* GdAgO2 [P63/mmc]: r²SCAN shifted to the HSE06 gap photon energy at which the direct absorption coefficient reaches 1 μm⁻¹ 4.48 eV, calculated absorption onset relative to the band gap 0.63 eV, photon energy at which the direct absorption coefficient reaches 10 μm⁻¹ 4.54 eV, linear absorption coefficient (direct transitions, 589 nm) 0.00 per μm, ideal solar conversion efficiency of a 0.5 micron thick PV cell without phonon-assisted absorption 0.0 %